According to r2SCAN+rVV10 and r2SCAN, AgAlGeTe4 in #82 has a mean longitudinal polar phonon of 23 meV.
At the r2SCAN+rVV10 and r2SCAN level, PtS2 in #186 shows a mean longitudinal polar phonon of 40 meV.
According to r2SCAN, Tb3CuSiS7 in P63 has a mean longitudinal polar phonon of 31 meV.
At the r2SCAN level, ScInS2 in #166 shows a mean longitudinal polar phonon of 25 meV.
At the r2SCAN+rVV10 and r2SCAN level, SrLaSbTe in #160 shows a mean longitudinal polar phonon of 20 meV.
At the r2SCAN level, K2PdO2 in #71 shows a mean longitudinal polar phonon of 40 meV.
According to r2SCAN, Sr2ScF7 in #14 has a mean longitudinal polar phonon of 50 meV.
At the r2SCAN level, NaDyS2 in R-3m shows a mean longitudinal polar phonon of 38 meV.